TASK predicts that Li2CaSnS4 [I-42m] has a calculated excess of the least direct gap over the band gap in TASK of 0.00 eV.
r²SCAN gives ilmenite-type zinc metastannate [No. 148] a volume of 11 Å³/atom.
r²SCAN gives a (001)-oriented MoB₂O₆ surface [No. 5] a surface energy of 0.1 J/m2.
r²SCAN predicts that CaHf₄TiCo₄PtSb₆ [No. 156] has a volume of 20 Å³/atom.
r²SCAN gives Be₂B₂O₅ [No. 36] (temperature: 300) a lattice thermal conductivity along c at 300 K by the Boltzmann equation in r2SCAN of 32.91 W/(m K).
r²SCAN predicts that ZnB2O4 [I-4] (temperature: 300) has a lattice thermal conductivity along c at 300 K by the Boltzmann equation in r2SCAN of 28.87 W/(m K).
r2SCAN+rVV10 predicts that Sc₂Ni₂SnTe [No. 115] has a volume of 19 Å³/atom.
r²SCAN gives CoNi3H8 [Pm-3m] a bulk modulus of 180 GPa.
r2SCAN+rVV10 predicts that HgCd2SeS2 [P3m1] has a volume of 26 Å³/atom.
HSE06 with independent particles, at long wavelengths predicts that Li₂CoFeO₄ [No. 10] (wavelength: 193) has a long-wave refractive index by independent particles on HSE06's bands of 2.10 and a long-wave birefringence by independent particles on HSE06's bands of 0.174.
r²SCAN gives Li₂Ba₃Fe₄As₆ [No. 71] a bulk modulus of 53 GPa.
r²SCAN gives W₁₅O₄₂(PO₄)₂ [No. 148] (remark: without LO-TO splitting) a highest zone-center phonon of 1347 cm-1.